DFT results

[DFT-PBEsol] tantalum ruthenium nickel silicide Ta2Ru2Ni3Si8 [R3m, rhombohedral], (0001)-plane biaxial strain: +1.5%: strain normal to the (0001) plane = -1.629 %
[DFT-PBE] LaFe3Sn2 [P6/mmm], +0.8% biaxial strain in the (0001) plane: strain normal to the (0001) plane = -0.377 %
[DFT-PBEsol] indium gallium aluminum arsenide In3Ga2Al2As7 [R3m, rhombohedral], (0001)-plane biaxial strain: -0.5%: strain normal to the (0001) plane = 0.279 %
[rev-vdW-DF2] WNbS2Te2 [P-6m2, hexagonal], (0001)-plane biaxial strain: -1.2%: strain normal to the (0001) plane = 0.634 %
[PBE+D3(BJ)] PtNiTe2 [R3m], +0.5% biaxial strain in the (0001) plane: strain normal to the (0001) plane = -0.676 %
[PBE+D3(BJ)] FePSe3 [R-3, rhombohedral], (0001)-plane biaxial strain: -0.5% (remark: doubtful): strain normal to the (0001) plane = 0.982 %
[DFT-PBEsol] scandium yttrium nitride Sc2YN3 [P-3m1, trigonal], (0001)-plane biaxial strain: +0.5%: strain normal to the (0001) plane = -0.238 %
[DFT-PBE] ordered Si0.5Ge0.5 [P3m1, trigonal], (0001)-plane biaxial strain: +1.6%: strain normal to the (0001) plane = -0.492 %
[DFT (LDA)] wurtzite InN [P63mc], -0.8% biaxial strain in the (0001) plane: strain normal to the (0001) plane = 0.670 %
[DFT-PBEsol] TaNbCN [R3m], +2% biaxial strain in the (0001) plane: strain normal to the (0001) plane = -1.589 %
[PBE+D3(BJ)] W2Mo2Se7Te [P3m1], +1% biaxial strain in the (0001) plane: strain normal to the (0001) plane = -0.398 %
[PBE+D3(BJ)] Ga4TeSe3 [P3m1], +1.6% biaxial strain in the (0001) plane: strain normal to the (0001) plane = -1.081 %
[DFT-PBE] CoMnC2O6 [R-3, rhombohedral], (0001)-plane biaxial strain: -2.25%: strain normal to the (0001) plane = 2.381 %
[DFT-PBE] nickel oxide (NiO) [R-3m, rhombohedral], (0001)-plane biaxial strain: -1.5%: strain normal to the (0001) plane = 1.808 %
[DFT-PBE] platinum silicide Pt2Si3 [P63/mmc, hexagonal], (0001)-plane biaxial strain: +1.6%: strain normal to the (0001) plane = -0.852 %
[rev-vdW-DF2] MoTiS2Te2 [P-6m2, hexagonal], (0001)-plane biaxial strain: +1%: strain normal to the (0001) plane = -0.807 %
[DFT-PBEsol] WCu intermetallic [R-3m, rhombohedral], (0001)-plane biaxial strain: -1.5%: strain normal to the (0001) plane = 0.785 %
[DFT (r2SCAN)] hafnium rhodium germanide HfRhGe [P-62m, hexagonal], (0001)-plane biaxial strain: +2.25%: strain normal to the (0001) plane = -2.736 %
[DFT-PBE] NiCu3 intermetallic [R-3m, rhombohedral], (0001)-plane biaxial strain: +0.5% (remark: doubtful): strain normal to the (0001) plane = -0.452 %
[PBE+D3(BJ)] TaWSSe3 [P3m1], +1.5% biaxial strain in the (0001) plane: strain normal to the (0001) plane = -0.432 %
[DFT-PBE] grattarolaite (Fe3PO7), (0001)-plane biaxial strain: -1.2% (remark: not the ground state): strain normal to the (0001) plane = 1.146 %
[DFT-PBEsol] copper zinc tin oxide Cu2ZnSnO4 [P-3m1, trigonal], (0001)-plane biaxial strain: -1.6%: strain normal to the (0001) plane = 1.123 %
[DFT-PBE] lithium barium arsenide LiBaAs [P-6m2, hexagonal], (0001)-plane biaxial strain: +1.2%: strain normal to the (0001) plane = -0.357 %
[DFT-PBE] lutetium nickel iron oxide LuNiFeO4 [R3m, rhombohedral], (0001)-plane biaxial strain: +2.4%: strain normal to the (0001) plane = -2.508 %